DFT results

formula & case & functional & remark & result \\
\hline
Al(CH3CH(CH2)CH3)2(dmap) adsorbed on Al-terminated NiAl(100) & dmap: 1-dimethylamino-2-propoxide & rev-vdW-DF2 & - & zero-point energy change on adsorption -0.05 eV; net Bader charge on the adsorbate -0.72 e; work function change on adsorption (one adsorbate per 1.49 nm²) -0.72 eV; highest harmonic wavenumber of the adsorbate 3032 cm-1 \\
1,3-CHD/Pt(111) & chd: 1,3-cyclohexadiene & rev-vdW-DF2 & - & zero-point energy change on adsorption 0.02 eV; net Bader charge on the adsorbate 0.19 e; work function change on adsorption (one adsorbate per 1.29 nm²) -1.08 eV; highest harmonic wavenumber of the adsorbate 3042 cm-1 \\
Al(N(CH3)2)2(MeCp) adsorbed on Al-terminated D023-ZrAl3(110) & - & rev-vdW-DF2 & - & zero-point energy change on adsorption 0.07 eV; net Bader charge on the adsorbate -1.12 e; work function change on adsorption (one adsorbate per 2.45 nm²) -0.54 eV; highest harmonic wavenumber of the adsorbate 3156 cm-1 \\
CH$_2$NH adsorbed on RuAl(110) exposing both Al and Ru atoms & - & rev-vdW-DF2 & - & zero-point energy change on adsorption 0.02 eV; net Bader charge on the adsorbate -0.75 e; work function change on adsorption (one adsorbate per 1.01 nm²) -0.51 eV; highest harmonic wavenumber of the adsorbate 3377 cm-1 \\
CH$_4$ adsorbed on Ti$_5$Si$_3$(0001) exposing both Si and Ti atoms & - & rev-vdW-DF2 & the program warned about an electronic state & zero-point energy change on adsorption 0.03 eV; net Bader charge on the adsorbate -0.05 e; work function change on adsorption (one adsorbate per 1.44 nm²) -0.24 eV; highest harmonic wavenumber of the adsorbate 3072 cm-1 \\
CH$_3$Br adsorbed on the TiSi$_2$ (131) facet terminated by silicon and titanium (C54 structure, a axis shortest, c axis longest) & - & rev-vdW-DF2 & - & zero-point energy change on adsorption 0.02 eV; net Bader charge on the adsorbate -0.02 e; work function change on adsorption (one adsorbate per 1.11 nm²) -0.57 eV; highest harmonic wavenumber of the adsorbate 3104 cm-1 \\
Al(N(CH3)2)Cl2 adsorbed on Al/Cu-terminated θ-CuAl2(101) & - & rev-vdW-DF2 & - & zero-point energy change on adsorption 0.02 eV; net Bader charge on the adsorbate -0.28 e; work function change on adsorption (one adsorbate per 1.41 nm²) 0.23 eV; highest harmonic wavenumber of the adsorbate 3015 cm-1 \\
Ni(PF3)4 adsorbed on Al-terminated Ni2Al3(10-11) & - & rev-vdW-DF2 & - & zero-point energy change on adsorption 0.01 eV; net Bader charge on the adsorbate -0.17 e; work function change on adsorption (one adsorbate per 1.93 nm²) -0.05 eV; highest harmonic wavenumber of the adsorbate 887 cm-1 \\
C$_2$H$_2$ adsorbed on Al/Cu-terminated η2-CuAl(001) (axes b < c < a) & - & rev-vdW-DF2 & - & zero-point energy change on adsorption 0.08 eV; net Bader charge on the adsorbate -1.40 e; work function change on adsorption (one adsorbate per 1.23 nm²) 0.21 eV; highest harmonic wavenumber of the adsorbate 2949 cm-1 \\
SiCl3OC(CH3)(CHC(CH3)(O)) adsorbed on Ni/Si-terminated NiSi(010) (axes b < a < c) & - & rev-vdW-DF2 & a lower, chelated state may have been missed & zero-point energy change on adsorption -0.02 eV; net Bader charge on the adsorbate -1.61 e; work function change on adsorption (one adsorbate per 1.73 nm²) -0.69 eV; highest harmonic wavenumber of the adsorbate 3061 cm-1 \\
Si2H6 adsorbed on Si-terminated HfSi(210) (axes b < c < a) & - & rev-vdW-DF2 & an adsorbate has partly split & zero-point energy change on adsorption 0.04 eV; net Bader charge on the adsorbate -0.88 e; work function change on adsorption (one adsorbate per 1.07 nm²) 0.40 eV \\
SiH$_3$CH$_3$* on Si-terminated Mo$_5$Si$_3$(110) & - & rev-vdW-DF2 & some starts fell apart, so it may be short-lived & zero-point energy change on adsorption 0 eV; net Bader charge on the adsorbate -0.27 e; work function change on adsorption (one adsorbate per 1.01 nm²) -0.39 eV; highest harmonic wavenumber of the adsorbate 3014 cm-1 \\